We ran r2SCAN on ordered Hg0.25Zn0.75S (P3m1, No. 156) (-1% biaxial strain in the (0001) plane) (remark: doubtful) and found that its εs is 10.7.

We ran LDA on Ta3GeN (Cmcm, No. 63) (remark: doubtful: it includes the strain energy of another functional's geometry) and found that its ΔHf is -0.85 eV/atom.

When ordered GaInSe1.5Te1.5 (P2/m, No. 10) is calculated with rVV10, the atomic volume is 27.7 Å³/atom.

When CoTl2LiF6 (C2/c, No. 15) is calculated with PBE+U, the lattice constant a is 9.867 Å, the b lattice parameter is 6.389 Å, the c-axis lattice parameter is 9.869 Å and the β angle of the conventional unit cell is 103.7 deg.

When MgCd5S5Se (P3m1) is calculated with SevenNet-l3i5 (machine-learned potential), the atomic volume is 26.3 Å³/atom.

We ran r2SCAN on Al2AuPd (C2/m, No. 12) and found that its calculated density is 9.286 g/cm³, its ⟨dNN⟩ is 2.583 Å, its lattice constant a is 12.95 Å, its b lattice parameter is 3.129 Å, its c-axis lattice parameter is 6.454 Å and its β angle of the conventional unit cell is 102.1 deg.

When InNi2Nb2 (P4/mbm, No. 127) is calculated with BEEF-vdW, the atomic volume is 15.9 Å³/atom.

When Pb4HgSSe4 (R3m, No. 160) is calculated with HSE06, the calculated density is 6.301 g/cm³, the ⟨dNN⟩ is 2.800 Å, the lattice constant a is 4.310 Å, the c-axis lattice parameter is 67.71 Å and the average distance from the Pb site to its 4 nearest neighbors is 2.971 Å.